| compound | system | method | remark | result |
|---|---|---|---|---|
| silver segregated at the Ru(0001)∥O-terminated α-quartz SiO₂(0001) coincidence interface | area per solute 0.82 nm², supercell with 13:4 surface cells, rotation angle 13.9°, in-plane strains in SiO₂ of -0.9% and -0.9% | DFT (r2SCAN) | not checked against measurements; an idealized interface, with no sites tried inside the SiO2 | segregation energy at the most stable site, relative to a substitutional site in bulk Ru (negative = favorable segregation) -1.61 eV |
| fluorine at the (11-24)[1-100] symmetric tilt grain boundary in hcp ruthenium | solute in its most stable interstitial site, area per solute 0.65 nm² | DFT (r2SCAN) | this method missed its lab check | dopant or impurity segregation energy, bulk Ru substitutional site as zero (negative if trapped) -1.82 eV |
| chlorine at the coincidence-site-lattice interface between ruthenium (0001) and titanium (0001) | Ru-site substitution 0.4 Å from the interfacial plane, one impurity atom per 1.01 nm², supercell of 16:13 surface unit cells, 13.9° in-plane rotation, 2.2% and 2.2% strain applied to Ti | DFT (r2SCAN) | not checked against measurements; an idealized interface, with no sites tried inside the Ti; a lower structure may exist; a lower, rearranged form isn't counted | dopant or impurity segregation energy, bulk Ru substitutional site as zero (negative if trapped) -1.86 eV |